Simulation summary

B2 CaHg(111) by r2SCAN meta-GGA => E_surf 0.75 J m⁻²
NaFeAlH6(2-1-14) (P312), without spin polarization by r2SCAN meta-GGA (remark: may be polar) => E_surf 0.71 J m⁻²
ZrTaN3 (Ibca), (111) surface by r2SCAN meta-GGA => E_surf 1.26 J m⁻²
In2GeTe (I-42d), (211) surface by r²SCAN+rVV10 => E_surf 0.61 J m⁻²